Calculated properties

| formula | space group | functional | mean interband ε2 from 800 to 2500 nm |
|---|---|---|---|
| ZrNiRu₂B | P4/mmm, tetragonal | r2SCAN | 20 |
| Rh₂ZnIn | P4/mmm, tetragonal | r2SCAN | 17 |
| TiCuGa | P-6m2 | r2SCAN | 31 |
| CrPdP | P6̄2m, hexagonal | r2SCAN | 21 |
| NbWRh₆ | P6̄m2, hexagonal | r2SCAN | 34 |
| TiIrZn | Cmcm, orthorhombic | r2SCAN | 22 |
| Nb2Ru3Ga | P4/mmm | r2SCAN | 29 |
| NaLaCo₄P₄ | P4/mmm, tetragonal | r2SCAN | 27 |
| AgSb | C2/m, monoclinic | r2SCAN | 10 |
| Gd₂CoSi₂ | C2/m, monoclinic | r2SCAN | 23 |
| ordered IrGa₀.₅Al₁.₅ | Pmc2₁, orthorhombic | r2SCAN | 11 |
| ScPd2Si3 | C2/m | r2SCAN | 28 |
| CaRu₂Zn₂B | P4/mmm, tetragonal | r2SCAN | 29 |
| Mn2RhCu | Pmm2 | r2SCAN | 36 |
| LaRhIn | C2/m, monoclinic | r2SCAN | 30 |
| La₂NiRu₂ | Immm, orthorhombic | r2SCAN | 29 |
| Zr₂NbZn | P4/mmm, tetragonal | r2SCAN | 39 |
| Pd4Ag3Te | I4/mmm | r2SCAN | 30 |
| ScVB₃ | Cmcm, orthorhombic | r2SCAN | 21 |
| La2Pd8Sb | Amm2 | r2SCAN | 35 |
| Hf₂NbGe₂ | P4/mbm, tetragonal | r2SCAN | 29 |
| Y₂TiIr₂ | C2/c, monoclinic | r2SCAN | 39 |
| MgIrB₄ | Pbam, orthorhombic | r2SCAN | 7.9 |
| Pd₈As | I4/mmm, tetragonal | r2SCAN | 68 |